Computed values

compound, space group, theory, result
tetragonal KCuCl2F, No. 140, DFT (r2SCAN), magnetization M 0.00 μB per atom
orthorhombic NpAm2N4, No. 55, DFT (r2SCAN), electron occupation of the 5f subshell per americium atom 6.2; centroid of the occupied Am 5f PDOS (EF = 0) -0.95 eV; electron occupation of the 2p subshell per nitrogen atom 3.7; centroid of the occupied N 2p PDOS (EF = 0) -2.84 eV
monoclinic YAc2MoO6, No. 14, r²SCAN+U shifted to the HSE06 gap, "refractive index at 589 nm normal to the ab plane 2.22; n (E ∥ b, λ = 589 nm) 2.24; na(589 nm) 2.24"
triclinic Au3BiSb, No. 2, hybrid DFT (HSE06), bandgap calculated with spin–orbit coupling (SOC) 0.00 eV